Computed values

Calculations on tetragonal LuRu2B2 (lutetium ruthenium boride) (space group No. 139) with r2SCAN yield a lowest optical phonon at the zone centre (negative if imaginary) of 89.92 cm⁻¹.
Calculations on rhombohedral BePb4SSe4 (space group No. 160) with PET-OMat-S (machine-learned potential) yield a volume of 32.8 Å³/atom.
With HSE06, we obtain for Al2InP3 (space group P6322) a formation energy of -0.20 eV/atom.
Calculations on rhombohedral InGa5AlAs7 (indium gallium aluminum arsenide) (space group No. 160) with r2SCAN+SOC yield a formation energy of -0.46 eV/atom.